| compound | symmetry | case | method | remark | formation enthalpy [eV] |
|---|---|---|---|---|---|
| hexagonal Hf₄InC₂As | P-6m2, #187 | neutral C_As, 32-site supercell, all Δμ = 0 relative to the elemental phases | SCAN+rVV10 | doubtful: it includes the strain energy of another functional's geometry | 3.05 |
| trigonal VW₄CN₄ | P3m1, #156 | neutral v_W (site 4 of 4), 40-site supercell, all Δμ = 0 relative to the elemental phases | LAK | doubtful: it includes the strain energy of another functional's geometry | -2.00 |